Formula	Symmetry	Case	Method	Remark	Result	experimental value
V-Cu-Ag compound V₆Cu₃Ag	Amm2	ε_biax = +2% in the (100) plane	vdW-DF2	-	density of states within about 0.2 eV of the Fermi level 0.866 states/eV per atom	-
Ta-Pd compound Ta₄Pd	I4/m	-	GGA-PBEsol	-	density of states within about 0.2 eV of the Fermi level 0.875 states/eV per atom	-
ZnPo	Fm-3m	-	HSE06 hybrid DFT	-	density of states within about 0.2 eV of the Fermi level 0.458 states/eV per atom; mean Fermi velocity 7.373 10⁵ m/s; shear modulus (Hill average) 19.93 GPa; Young's modulus (Hill average) 53.09 GPa; energy relative to the zinc blende structure 282.7 meV/atom; Poisson's ratio (Hill average) 0.332	-
TiAg4Cu5	P3m1	-	r2SCAN meta-GGA	-	density of states within about 0.2 eV of the Fermi level 0.405 states/eV per atom	-
SrAg2Pb2	P4/nmm	on the lattice of SrAg2Sn2	HSEsol	doubtful	density of states within about 0.2 eV of the Fermi level 0.432 states/eV per atom	-
Ti-Mo compound Ti₅Mo₂	I4/mmm	-	GGA-PBEsol	-	density of states within about 0.2 eV of the Fermi level 1.673 states/eV per atom	-
ZrTa2Ti3Sn3	Amm2	on the lattice of Hf2ZrTi3Sn3	r2SCAN meta-GGA	-	density of states within about 0.2 eV of the Fermi level 0.671 states/eV per atom; shear modulus (Hill average) 29.75 GPa; Young's modulus (Hill average) 81.87 GPa; Poisson's ratio (Hill average) 0.376; longitudinal speed of sound in a polycrystal 4.181 km/s; transverse speed of sound in a polycrystal 1.865 km/s	-
FeCoPt5	R3m	-	optPBE-vdW	-	density of states within about 0.2 eV of the Fermi level 1.028 states/eV per atom; spin polarisation near the Fermi level -24.53 %; largest spin moment on one atom 2.931 μB	-
Hg2CuTi-type Mn₂CoGe	-	ε_biax = -0.75% in the (001) plane	WC	-	density of states within about 0.2 eV of the Fermi level 0.821 states/eV per atom; mean Fermi velocity 1.229 10⁵ m/s; spin polarisation near the Fermi level 97.83 %; largest spin moment on one atom 2.551 μB	-
Cu₂HgPbSe₂Te₂	C2	-1% axial strain in the [001] direction	GGA-PBEsol	-	density of states within about 0.2 eV of the Fermi level 0.269 states/eV per atom; energy relative to the unstrained cell 0.248 meV/atom; uniaxial stress, positive in tension -0.269 GPa	-
Cr-Mn-Pd compound CrMn₂Pd	Fm3̄m	-	r2SCAN meta-GGA	-	density of states within about 0.2 eV of the Fermi level 0.769 states/eV per atom; mean Fermi velocity 2.537 10⁵ m/s; spin polarisation near the Fermi level -9.55 %; largest spin moment on one atom 4.048 μB	-
ordered Hf₀.₅Ti₁.₅Si	Fmm2	-	r2SCAN meta-GGA	-	density of states within about 0.2 eV of the Fermi level 0.428 states/eV per atom	-
Sc4SeTe2	R-3m	-	GGA-PBEsol	-	density of states within about 0.2 eV of the Fermi level 1.041 states/eV per atom	-
LaLi3Al2	P6/mmm	+0.5% uniaxial strain along [11-20]	r2SCAN meta-GGA	doubtful: the cells may differ in a second way, such as a distortion that only some of them made, so their differences needn't come from the stated change	density of states within about 0.2 eV of the Fermi level 0.626 states/eV per atom	-
magnesium scandium arsenide (Mg₂ScAs₂)	P3̄m1	ε_biax = -3% in the (101̄0) plane	SG4	-	density of states within about 0.2 eV of the Fermi level 0.434 states/eV per atom	-
Cr-Au compound Cr₃Au	Cmmm	-	GGA-PBEsol	not the ground state; doubtful	density of states within about 0.2 eV of the Fermi level 0.956 states/eV per atom; mean Fermi velocity 3.275 10⁵ m/s	-
Hf4NbCN4	R3m	on the lattice of Ti4NbCN4	GGA-PBEsol	-	density of states within about 0.2 eV of the Fermi level 0.248 states/eV per atom	-
Sr-Au-Ag compound Sr₂Au₃Ag₄	Fmmm	keeping the Sr₂Pd₃Ag₄ lattice	DFT-LDA	-	density of states within about 0.2 eV of the Fermi level 0.309 states/eV per atom	-
platinum zinc silicide (Pt₅ZnSi)	P4/mmm	-	HISS+SOC	doubtful	density of states within about 0.2 eV of the Fermi level 0.381 states/eV per atom	-
Co3Ga	Fm-3m	-	LDA (VWN)	-	density of states within about 0.2 eV of the Fermi level 1.374 states/eV per atom; mean Fermi velocity 1.966 10⁵ m/s; spin polarisation near the Fermi level -66.13 %; largest spin moment on one atom 1.652 μB	-
manganese telluride (MnTe₂)	Pnnm	-	r2SCAN meta-GGA	-	density of states within about 0.2 eV of the Fermi level 0.376 states/eV per atom; largest spin moment on one atom 2.692 μB	MnTe2 (pyrite, Pa-3): ordered moment 5 μB (for Mn)
La-Pt-Cu-In compound LaPtCuIn₂	P4/nmm	-	GGA-PBEsol	doubtful	density of states within about 0.2 eV of the Fermi level 0.665 states/eV per atom	-
calcium strontium aluminum arsenide (Ca₂SrAl₂As₄)	C2/m	-	GGA-PBEsol	-	density of states within about 0.2 eV of the Fermi level 0.026 states/eV per atom	-
silver copper chloride (AgCu₂Cl₄)	P4̄2m	pressurized to 2 GPa	GFN1-xTB (tight binding)	doubtful: the average over energy may be far from the value at the Fermi level itself, and can even change the other way	density of states within about 0.2 eV of the Fermi level 2.119 states/eV per atom	-